Calculated properties

MgZn₂O₃ (P3m1), +3% biaxial strain in the (0001) plane | PET-OMAD-S (machine-learned potential) | total energy per atom referenced to zero strain: 12.15 meV per atom | direction-averaged in-plane stress σ_ip (positive for tension): 5.109 GPa
SnWO5 (Cc), -1% uniaxial strain along [010] | r2SCAN meta-GGA | total energy per atom referenced to zero strain: 0.616 meV per atom | uniaxial stress (tension positive): -1.378 GPa
Cs2ZrF4Br2 (P4/mmm), +2% uniaxial strain along [001] | DFT (PBE) | total energy per atom referenced to zero strain: 0.462 meV per atom | uniaxial stress (tension positive): 0.274 GPa
Zn₂As₂O₇ (zinc pyroarsenate) (C2/m), -1% biaxial strain in the (010) plane | PET-OMat-S (machine-learned potential) | total energy per atom referenced to zero strain: 1.076 meV per atom | direction-averaged in-plane stress σ_ip (positive for tension): -1.411 GPa